According to r²SCAN+rVV10, triclinic C15H15N3OS in P-1 has an average net Bader charge per C atom of 0.14 e, an average net Bader charge per H atom of 0.15 e, an average net Bader charge per O atom of -1.21 e, an average net Bader charge per N atom of -1.00 e and an average net Bader charge per S atom of -0.07 e.
According to DFT (r2SCAN), orthorhombic AlAgLa in Imm2 has an average net Bader charge per La atom of 1.38 e, an average net Bader charge per Ag atom of -1.28 e and an average net Bader charge per Al atom of -0.09 e.